First-principles data

Calculations on La2MoO6 (I-42m) with PBE0 yield a magnetic moment per atom of 0.00 μB per atom. Calculations on K2TeBr4 (I4/mmm) with r2SCAN+rVV10 yield a magnetic moment per atom of 0.00 μB per atom. Calculations on PbI2Cl2 (C2/c) with r2SCAN+rVV10 yield a magnetic moment per atom of 0.00 μB per atom. Calculations on sulvanite Cu3VS4 (P-43m) with r2SCANh yield a magnetic moment per atom of 0.00 μB per atom. With r²SCAN, we obtain for ZrGe2 (Cmcm) a magnetic moment per atom of 0.00 μB per atom. Calculations on Mg3CrO6 (R-3) with r²SCAN yield a magnetic moment per atom of 0.00 μB per atom. Calculations on Cd4BeTe5 (I-4) with r2SCAN+rVV10 yield a magnetic moment per atom of 0.00 μB per atom. Calculations on Ti3N2 (R-3c) with r²SCAN yield a magnetic moment per atom of 0.00 μB per atom. Calculations on Rb3AuSn4 (Pmmn) with r²SCAN yield a magnetic moment per atom of 0.00 μB per atom. With HSE06, we obtain for La3ScO6 (R-3) a magnetic moment per atom of 0.00 μB per atom. With r2SCAN+U, we obtain for HfTiO4 (P2/c) a magnetic moment per atom of 0.00 μB per atom. With r2SCAN+rVV10, we obtain for In2SbAs (P-4m2) a magnetic moment per atom of 0.00 μB per atom. With r²SCAN, we obtain for half-Heusler MgPtSb (F-43m) a magnetic moment per atom of 0.00 μB per atom. With r²SCAN, we obtain for Hf3AsN (Cmcm) a magnetic moment per atom of 0.00 μB per atom. With r²SCAN, we obtain for Ti2Fe3Si (P63/mmc) a magnetic moment per atom of 0.67 μB per atom. With r²SCAN, we obtain for TiMnPt2 (I4/mmm) a magnetic moment per atom of 0.00 μB per atom.